formula; symmetry; theory; remark; formation energy [eV per atom]
WRuCoAl9; R3, rhombohedral; GGA-PBEsol; -; -0.25
Nb3Cr; C2/m, monoclinic; HSE; -; 0.30
PbCd4S3Se2; C2/m, monoclinic; PET-OMAD-S (machine-learned potential); -; -0.51
CoCu3Sn4; P-3m1, trigonal; HSE; -; 0.06
Li2CdSnS4; I-42m; r²SCAN; -; -1.03
ScHfNO2; I212121; TM; doubtful: it includes the strain energy of another functional's geometry; -2.80
V5WRu4; P4/mmm, tetragonal; rev-vdW-DF2; -; -0.21
SnSbSe2; P21/m; TPSS; doubtful: it includes the strain energy of another functional's geometry; -0.29